Calculated properties

HSE06 predicts that L12 MnNi$_3$ (at the lattice parameters of Ni$_3$Pd) has a frequency of the lowest Γ-point optical mode (negative values denote imaginary frequencies) of 175.3 cm^-1.